Computed values

1. scrutinyite-type tin dioxide, (001)-oriented surface, t_film = 10.6 Å: PW91 (remark: doubtful: it includes the strain energy of another functional's geometry) γ_surf 1.40 J/m²
2. PdNiGe2 (Pmn21), (100) surface, 7.1 Å film: r²SCAN (remark: doubtful: it includes the strain energy of another functional's geometry) γ_surf 1.33 J/m²
3. TaVN2 (Imm2), (100) surface, 4.3 Å film: GGA-PBEsol γ_surf 3.45 J/m²
4. TaVH (Cm), (010) surface, 4.8 Å film: MACE-MPA-0 (machine-learned potential) γ_surf 2.45 J/m²